Simulation summary

a study of an altermagnet's splitting in HSE06 (with r2SCAN's k-mesh correction) gives TlBa4Cu3O8 in I4/mmm (remark: from a coarse k-mesh) a mean altermagnetic splitting in HSE06 of 0.092 eV.